First-principles data

compound	symmetry	functional	result	measured
B6 Ir8 Sr3	Fmmm, No. 69	r2SCAN	strontium 4d density of states at the Fermi energy per eV per strontium atom 0.12; iridium 5d density of states at the Fermi energy per eV per iridium atom 0.23; boron 2p density of states at the Fermi energy per eV per boron atom 0.13	-
Ge1 Pd3 Pt1	C2/m, No. 12	r2SCAN	CIELAB lightness 80; CIE a* 2; CIELAB yellow-blue coordinate b* 4; chroma (C*ab) 5	-
Ir1 Ni1 S4	P2₁/c, No. 14	r2SCAN	nickel 3d density of states at the Fermi energy per eV per nickel atom 0.38; iridium 5d density of states at the Fermi energy per eV per iridium atom 0.11; sulfur 3p density of states at the Fermi energy per eV per sulfur atom 0.10	-
Tl3Cr2HfS6	C2/m	r2SCAN	Drude plasma frequency 2.77 eV; root mean square (RMS) electron velocity on the Fermi surface 5.80 ×10⁵ m/s; ρλ 39.4 ×10⁻¹⁶ Ω m²; ωp,min 0.77 eV; largest principal plasma frequency 3.43 eV; figure of merit ρλ along the optimal transport axis 26.6 ×10⁻¹⁶ Ω m²	-
Bi1 Mg2 Mn1 O6	Cmcm, No. 63	r²SCAN+U shifted to the HSE06 gap	n(0) 2.01; high-frequency dielectric constant 4.05; index of refraction n for 589 nm light 2.08; long-wavelength birefringence 0.064; Δn(589 nm) 0.076; Abbe number (νd) 20	-
Fe1 Ge2 O4	P4₁22, No. 91	r²SCAN+U shifted to the HSE06 gap	n(0) 2.25; high-frequency dielectric constant 5.08; index of refraction n for 589 nm light 2.40; long-wavelength birefringence 0.055; Δn(589 nm) 0.062; direct-transition absorption onset at α = 1 × 10⁴ cm⁻¹ 2.97 eV	-
Y2Ni6Ge3	P-62m	r2SCAN	Ge 4p orbital occupancy per atom 3.1; germanium 4p band centre (filled states only, Fermi level at zero) -3.53 eV	-
SrCaMgAs2	Cmc21	r²SCAN+rVV10 shifted to the HSE06 gap	n (E ∥ a, λ = 589 nm) 3.23; refractive index along the b axis at 589 nm 3.23; RI at 589 nm (along c) 3.22	-
Cs2 F7 Pu2	Cmmm, No. 65	r²SCAN+U	average Bader volume per Cs atom 36.3 Å3; average Bader volume per Pu atom 21.4 Å3; average Bader volume per F atom 16.8 Å3	-
Cs6 F16 Ni5	Cmce, No. 64	r²SCAN+U	a-axis hole mass mh,a 23 mₑ	-
Pd12InSb3	P4/mmm	r2SCAN	Drude plasma frequency 3.26 eV; root mean square (RMS) electron velocity on the Fermi surface 3.60 ×10⁵ m/s; ρλ 18.6 ×10⁻¹⁶ Ω m²; ωp,min 2.66 eV; largest principal plasma frequency 3.52 eV; figure of merit ρλ along the optimal transport axis 15.8 ×10⁻¹⁶ Ω m²	-
Cl4 Np1 O2 Tl2	C2/m, No. 12	r²SCAN+U	opposite-spin valence band edge below the VBM 0.07 eV; conduction band edge splitting ΔEc between spin channels 0.57 eV	-
Cs1 Te3 Tm1 Zn1	Cmcm, No. 63	r²SCAN+rVV10	modulus of rigidity (G) 15.7 GPa; Young's modulus 38.6 GPa; Poisson's ratio σ 0.23; crystal density 5.95 g/cm^3; K 22.4 GPa; universal anisotropic index 1.0	density 5.955 g/cm³ (orthorhombic, 153 K, calculated from X-ray cell)
In1 Te8 Zr4	R3̄m, No. 166	r²SCAN+rVV10	CIELAB lightness 64; CIE a* 10; CIELAB yellow-blue coordinate b* 7; chroma (C*ab) 12	-
La2 Sb1 Te1	R3̄m, No. 166	r²SCAN+rVV10	R at λ = 450 nm 33 %; R at λ = 550 nm 31 %; R at λ = 633 nm 28 %; R at λ = 650 nm 28 %	-
Rb3 Se8 Ti1 Y3	R3̄m, No. 166	r²SCAN+rVV10	mean Bader effective charge QB of Rb 0.80 e; mean Bader effective charge QB of Y 1.96 e; mean Bader effective charge QB of Ti 1.80 e; mean Bader effective charge QB of Se -1.26 e	-